r2SCAN+rVV10 predicts that Se_{As} (site 2 of 4) in BaIn₂As₂ in P2/m, no. 10 (1 in every 16 substituted) (remark: doubtful) has a substitution energy of -0.18 eV.
DFT-HSE06 gives IrPt₂AgO₆ in R3, no. 146 a calculated band gap of 0.87 eV.
DFT-r2SCAN predicts that In3Ga2AlSb6 in P2 has a lattice constant a of 6.346 Å, a lattice constant b of 6.382 Å and a lattice constant c of 9.999 Å.
SOGGA predicts that MgSc₂MnO₆ in R3̄, no. 148 has a largest spin moment on one atom of 2.700 μB.